First-principles data

* free-standing θ-Al2O3(100) slab (C2/m) with 6 cation layers, p(2×1), on each face 1 sets of 3 O exchanged for 2 N per 33 Å² cell, hkl on a = 11.8, b = 2.9, c = 5.6 Å: r²SCAN+rVV10 (remark: not checked against measurements; the k-mesh can miss a band edge) ionisation energy (mean of both faces) 6.34 eV, electron affinity (mean of both faces) 3.55 eV, theoretical band gap (counting any surface states) 2.79 eV
* conversion of adsorbed CH3CH and adsorbed oxygen into adsorbed CH3C and adsorbed OH on Rh(100): r²SCAN+rVV10//rev-vdW-DF2 (remark: not checked against measurements) reaction energy (each species adsorbed separately) -0.83 eV
* amorphous phase of In-Ga-Zn-O with 2:3:1 cation stoichiometry, O atom (of a hydroxyl; neighbours Ga at 1.96 Å (which has 5 O), Ga at 2.09 Å (5 O), In at 2.19 Å (6 O); H at 0.989 Å; 0.99 Å from the defect) at interstitial H (charge +1; as a hydroxyl; nearest metals Ga at 2.6 Å, Ga at 2.6 Å, In at 2.7 Å, Zn at 2.8 Å and Ga at 2.8 Å), broadening width 1 eV, energies corrected to reproduce the experimental peak in ZnO: r²SCAN with half a core hole (remark: not checked against measurements; a learned potential made the glass; includes a lasting rearrangement of the glass) peak cross-section of the O K-edge absorption (1st of 2 peaks) 0.98 Mb, peak cross-section of the O K-edge absorption (2nd of 2 peaks) 1.45 Mb
* amorphous In-Ga-Zn oxide (In:Ga:Zn = 2:1:2), O atom (bonded to 1 In, 2 Ga and 1 Zn; 3.71 Å from the defect) at interstitial H (charge +1; as a hydroxyl; nearest metals Ga at 2.5 Å, Ga at 2.5 Å, Zn at 2.6 Å, In at 2.7 Å and In at 2.7 Å): HSE06 on r²SCAN geometries (remark: such values missed their lab check; a learned potential made the glass; includes a lasting rearrangement of the glass) quadrupole coupling C_Q of ¹⁷O -2.07 MHz
* amorphous Ga-Zn oxide (Ga:Zn = 5:1), O atom (neighbours Ga at 1.88 Å (which has 5 O), Ga at 2.01 Å (5 O), Zn at 2.02 Å (4 O), Zn at 2.30 Å (4 O)), defect-free, quenched sample 5, 1 eV broadening, energy scale calibrated to ZnO's measured peak: r²SCAN with a full core hole (remark: not checked against measurements; a learned potential made the glass) peak cross-section of the O K-edge absorption (1st of 3 peaks) 1.06 Mb, peak cross-section of the O K-edge absorption (2nd of 3 peaks) 0.99 Mb, peak cross-section of the O K-edge absorption (3rd of 3 peaks) 0.57 Mb
* tetragonal barium titanate, scandium substituting for barium: r²SCAN with HSE06 band edges + a hydrogenic model with r²SCAN's band mass (remark: the perfect host is probably unstable at 0 K; less sure for a partly filled d or f shell; the host's gap is unsure; this method missed its lab check) transition level above valence band (+1/0) 3.31 eV, transition level below conduction band (+1/0) 0.00 eV
* amorphous phase of In-Ga-Zn-O with 1:1:2 cation stoichiometry, O atom (bonded to 1 In, 1 Ga and 1 Zn; 2.72 Å from the defect) at an O vacancy holding one H (charge -1; as H on metal; the missing O was bonded to 1 Ga and 2 Zn; nearest metals Zn at 1.6 Å, Ga at 1.7 Å, Zn at 2.1 Å, Zn at 3.2 Å and Ga at 3.3 Å): r2SCAN (remark: not checked against measurements; a learned potential made the glass; it may ionize in a larger cell; metals trap two of the electrons, and in HSE06 such forms are almost never as stable as charge +1; without the cell's charged background, about 0.2 eV higher per unit of positive charge; with the core hole its sign may differ) initial-state O 1s binding-energy shift (relative to its element's mean in the defect-free film) 0.00 eV, initial-state O 1s binding-energy shift (relative to the same atom without the defect) -0.22 eV
* P-3m1 hexagonal La2O3 (0001) film, free-standing, 4 cation layers, hkl for a 3.9 × 3.9 × 6.1 Å cell, 2×2 in-plane cell, +3 HF per face per 53 Å²: r²SCAN+rVV10 (remark: not checked against measurements; the film left that phase as it relaxed, and what it became depends on the search; the phase may yet survive in DFT) mean bond length of OH bound to 3 cations (at the surface) 2.65 Å, mean Bader charge of OH bound to 3 cations (at the surface) -0.78 e
* adsorbate-free Cu2O(111), etch step COF2(g) → COF (on 1 Cu and 1 O) + F (on 2 Cu), with the surface's Cu-Cu formed, and Cu-Cu, Cu-Cu, Cu-O and Cu-O parted (COF2 breaking its C-F bond), 1.24 nm² surface cell: r²SCAN+rVV10 (remark: the reference surface relaxed to a lower form; the saddle covers only a later part of the step; the surface is metastable, as it has a lower form) zero-point correction to the transition-state energy (relative to the separated reactants) 0.01 eV
* Zr(C6H5O)(OH)(H2O)6²⁺ (aq), dodecahedral, singlet, ligand bound by 1 phenolic O; ligand, in any protonation state: phenolate: B3LYP-D4/C-PCM with no outer waters bond length from Zr to the ligand's phenolic O 2.001 Å, bond length from Zr to hydroxide 1.998 Å, shortest bond length from Zr to water 2.290 Å, longest bond length from Zr to water 2.391 Å
* bare Pt(111) surface, ordered monolayer of the carboxylic acid C11H5F17O2 (R-COOH → RCOO* + ½ H2, R = 1H,1H,2H,2H-perfluorodecyl), molecules packed at 3.75 per nm², 1 to a cell: rev-vdW-DF2 (remark: this kind of calculation missed its lab check; such tilts were far too large) tilt of the tails from the surface normal 32 degrees
* cleavage of Al(CH3)2ClI* into Al(CH3)2Cl* and I* on Al/Cu-terminated η2-CuAl(001) (setting with b shortest and a longest): optB88-vdW//rev-vdW-DF2 (remark: the same calculation in rev-vdW-DF2 missed its lab check) activation barrier from the adsorbed reactant 0.45 eV
* Ni(dmap)2 adsorbed on Al-terminated NiAl(100), dmap: 1-dimethylamino-2-propoxide: rev-vdW-DF2 (remark: this method missed its lab check on binding energies; a bond is so stretched that an adsorbate may be little more than its pieces) harmonic free energy of adsorption at 10 Pa (200 °C) -4.29 eV, harmonic free energy of adsorption at 10 Pa (300 °C) -3.99 eV, harmonic free energy of adsorption at 10 Pa (400 °C) -3.70 eV
* beta-gallium oxide, gallium self-interstitial neighboring nitrogen substituting for oxygen, charge +1, spin 1/2, on the O site with 3 Ga at a mean 1.87 Å, about Cs symmetry, nucleus: Ga with 3 O at 1.85 to 1.95 Å, 1 N at 1.96 Å and 1 Ga at 2.52 Å, part of the defect and with the most spin: HSE06 (remark: this charge is never the stable one; the isotropic part lacks core polarization) principal ⁶⁹Ga hyperfine value (smallest in size) 1767 MHz, principal ⁶⁹Ga hyperfine value (middle in size) 1771 MHz, principal ⁶⁹Ga hyperfine value (largest in size) 1959 MHz
* wurtzite ZnO with Ca on 8.33% of the cation sites, (0001) film at -1% biaxial strain, one quasi-random Zn44Ca4O48 cell, uniform polarization reversal through the layered hexagonal structure: PBEsol (remark: not checked against measurements) switching barrier 261.5 meV per formula unit, energy of the reversed state relative to the start, with the dopants left in place 0.1 meV per formula unit, spontaneous polarization (half the charge switched along c) 85.9 μC/cm²
* adsorbed layer of N atoms on Al/Ru-terminated RuAl(110), surface cell area 1.01 nm²: r²SCAN+rVV10//rev-vdW-DF2 (remark: not checked against measurements; the surface itself rearranges; the slab's lower magnetic state isn't used) mean formation energy per adsorbate (11.8 per nm², against N2(g)) -0.26 eV